LDA gives neutral antimony on the copper site (Sb<sub>Cu</sub>) (site 1 of 11) in copper antimonide (Cu<sub>11</sub>Sb<sub>3</sub>) (Pm) (Cu-rich case, periodic cell with 28 atoms) (remark: doubtful: it includes the strain energy of another functional's geometry) an E<sub>form</sub> of 1.02 eV.
DSH predicts that sodium thallium sulfide (NaTlS<sub>3</sub>) (Cm) has a computed maximum gap around the Fermi energy of 2.369 eV and a computed electronic gap between occupied and empty levels of 2.369 eV.
N12-SX gives a vanadium atom occupying a tin lattice site in a sheet of titanium tin sulfide (TiSn<sub>2</sub>S<sub>6</sub>) (12.5% V substitution) (remark: doubtful) a computed maximum gap around the Fermi energy of 1.316 eV.
PBEsol predicts that a (110) slab of platinum boride (Pt<sub>5</sub>B<sub>2</sub>) (C2/c) (9.0 Å thick film) has a DOS within ~0.2 eV of E<sub>F</sub> of 0.391 states/eV per atom.